{"compound": "wet-etch step in which aqueous HF2⁻ breaks the Ge-H bond of SiGe (modeled as the cluster Ge(SiH3)(OH)2-H)", "system": "3 additional explicit water molecules, 1 M etchant, associative mechanism", "method": "ωB97M-V/SMD//B3LYP-D4", "remark": "this method missed its lab check; the change with temperature is unreliable; ωB97M-V's barriers for Ge and SiGe are far above those from measured etch rates", "Gibbs energy barrier at 80 °C (largest rise from the reactants or any minimum reached first) [kJ/mol]": 118.4, "log10 of the Eyring rate per bond in s⁻¹ (80 °C, 1 mol/L of etchant)": -4.6}
{"compound": "aqueous cleavage of the Ga-O bond of Ga(OH)2(H2O)-OZn(OH)(H2O)2 (a cluster model of an oxide of In, Ga, Zn or Sn, such as IGZO or ITO) by oxalic acid", "system": "3 added explicit waters, c(etchant) = 1 mol/L, via initial addition of the new group to the metal", "method": "ωB97M-V/SMD//B3LYP-D4", "remark": "this method missed its lab check; the change with temperature is unreliable; rough, as its top isn't a saddle; the metal has fewer neighbors than in many solids, so may react far more easily than its film; the metal may hold too few waters; ωB97M-V's barriers on metals are below measured ones; forms with a further bridge, which can be much lower, were left out", "Gibbs energy barrier at 80 °C (largest rise from the reactants or any minimum reached first) [kJ/mol]": 44.3, "log10 of the Eyring rate per bond in s⁻¹ (80 °C, 1 mol/L of etchant)": 6.3}
{"compound": "water-induced splitting of the B(OH)2-OSi(OH)3 cluster (borosilicate glass model) at its B-O linkage in aqueous medium", "system": "model with 3 extra explicit waters, reacting associatively in pure water", "method": "ωB97M-V/SMD//B3LYP-D4", "remark": "this method missed its lab check; the change with temperature is unreliable", "Gibbs energy barrier at 80 °C (largest rise from the reactants or any minimum reached first) [kJ/mol]": 65.9, "log10 of the Eyring rate per bond in s⁻¹ (80 °C, in pure water)": 3.1, "Gibbs energy barrier at 160 °C (largest rise from the reactants or any minimum reached first) [kJ/mol]": 81.1, "log10 of the Eyring rate per bond in s⁻¹ (160 °C, in pure water)": 3.2}
{"compound": "wet-etch step in which aqueous HCl breaks the Al-N bond of [Al(OH)3-NH2]⁻ (model cluster for AlN at high pH)", "system": "3 extra explicit H2O, [preassociated etchant] = 1 M, via initial coordination of the entering group to the metal", "method": "ωB97M-V/SMD//B3LYP-D4", "remark": "this method missed its lab check; the change with temperature is unreliable; the metal has fewer neighbors than in many solids, so may react far more easily than its film; the metal may hold too few waters; ωB97M-V's barriers on metals are below measured ones", "Gibbs energy barrier at 80 °C (largest rise from the reactants or any minimum reached first) [kJ/mol]": 39.5, "log10 of the Eyring rate per bond in s⁻¹ (80 °C, 1 mol/L of preassociated etchant)": 7.0}
{"compound": "wet-etch step in which aqueous F⁻ breaks the SiHF-Si bond on a Si(100)-like edge of the H-capped Si10 cage", "system": "3 additional explicit water molecules, 1 M etchant, associative mechanism", "method": "ωB97M-V/SMD//B3LYP-D4", "remark": "this method missed its lab check; the change with temperature is unreliable; B3LYP-D4 and ωB97M-V disagree, so the saddle may be misplaced", "Gibbs energy barrier at 80 °C (largest rise from the reactants or any minimum reached first) [kJ/mol]": 58.7, "log10 of the Eyring rate per bond in s⁻¹ (80 °C, 1 mol/L of etchant)": 4.2}
{"compound": "the aqueous oxidation of the Ge-Si bond of Ge(SiH3)(OH)2-SiH3 (a cluster model of SiGe) by H2SO5", "system": "3 further explicit waters, etchant at 1 mol/L, its parts already together, multistep oxidation", "method": "ωB97M-V/SMD//B3LYP-D4", "remark": "this method missed its lab check; the change with temperature is unreliable; a lower path may exist; ωB97M-V's barriers for Ge and SiGe are far above those from measured etch rates", "Gibbs energy barrier at 80 °C (largest rise from the reactants or any minimum reached first) [kJ/mol]": 104.7, "log10 of the Eyring rate per bond in s⁻¹ (80 °C, 1 mol/L of preassociated etchant)": -2.6, "Gibbs energy barrier at 130 °C (largest rise from the reactants or any minimum reached first) [kJ/mol]": 114.1, "log10 of the Eyring rate per bond in s⁻¹ (130 °C, 1 mol/L of preassociated etchant)": -1.9}
{"compound": "Si–Si bond oxidation by H2O2 in water at a SiH(OH)-Si edge site of the H-capped Si10 cage cluster modeling Si(100)", "system": "microsolvated by 3 additional H2O, c(etchant) = 1 mol/L, oxidation in multiple steps", "method": "ωB97M-V/SMD//B3LYP-D4", "remark": "this method missed its lab check; the change with temperature is unreliable", "Gibbs energy barrier at 80 °C (largest rise from the reactants or any minimum reached first) [kJ/mol]": 95.4, "log10 of the Eyring rate per bond in s⁻¹ (80 °C, 1 mol/L of etchant)": -1.2}
{"compound": "the aqueous cleavage of the Si-N bond of Si(NH2)2F-NHSiH3 (a cluster model of silicon nitride) by OH⁻ with N(CH3)4⁺", "system": "3 further explicit waters, etchant at 1 mol/L, its parts already together, associative path", "method": "ωB97M-V/SMD//B3LYP-D4", "remark": "this method missed its lab check; the change with temperature is unreliable; probably overstates the barrier, as another protonated group would leave first; ωB97M-V's Si-N barriers are far below those from measured etch rates", "Gibbs energy barrier at 80 °C (largest rise from the reactants or any minimum reached first, even off the path) [kJ/mol]": 53.0, "log10 of the Eyring rate per bond in s⁻¹ (80 °C, 1 mol/L of preassociated etchant)": 5.0}